{"formula": "Cu₃La₂Zn₂", "sg": "Cmcm", "xc": "r2SCAN+rVV10", "G-modulus [GPa]": 13, "E [GPa]": 37}
{"formula": "Ta₃W₁₃", "sg": "Amm2", "xc": "r2SCAN", "G-modulus [GPa]": 141, "E [GPa]": 365}
{"formula": "Cr₄Mo₅", "sg": "I4/mmm", "xc": "LDA", "G-modulus [GPa]": 124, "E [GPa]": 326}
{"formula": "AgBiNa", "sg": "P6̄m2", "xc": "r2SCAN+rVV10", "G-modulus [GPa]": 18, "E [GPa]": 47}
{"formula": "HfGe₂ (hafnium digermanide)", "sg": "Cmcm", "xc": "r2SCAN", "G-modulus [GPa]": 75, "E [GPa]": 187}
{"formula": "Dy₂PtSn", "sg": "P2₁/m", "xc": "r2SCAN+rVV10", "G-modulus [GPa]": 40, "E [GPa]": 104}
{"formula": "CuNa₄O₆Te", "sg": "P2/c", "xc": "r2SCAN", "G-modulus [GPa]": 49, "E [GPa]": 121}
{"formula": "BiCd₂K₃O₆", "sg": "C2/m", "xc": "r2SCAN", "G-modulus [GPa]": 41, "E [GPa]": 106}
{"formula": "BaZn(BO3)F", "sg": "P-6", "xc": "r2SCAN+rVV10", "G-modulus [GPa]": 32, "E [GPa]": 88}
{"formula": "Cs₂MnS₂", "sg": "Ibam", "xc": "r2SCAN+rVV10", "G-modulus [GPa]": 6, "E [GPa]": 18}
{"formula": "N₂Ti₂Y", "sg": "Immm", "xc": "r2SCAN", "G-modulus [GPa]": 119, "E [GPa]": 287}
{"formula": "GaZr4N3", "sg": "P63/mmc", "xc": "r2SCAN+rVV10", "G-modulus [GPa]": 122, "E [GPa]": 304}